Computed values

At the r2SCAN shifted to the HSE06 gap level, Na6O(AsO4)I [F-43m] shows a photon energy at which the direct absorption coefficient reaches 10 μm⁻¹ of 5.96 eV, a direct optical absorption coefficient α at λ = 589 nm of 0.00 per μm and a η_max of an ideal 0.5 μm thick solar cell (direct transitions only) of 0.5 %.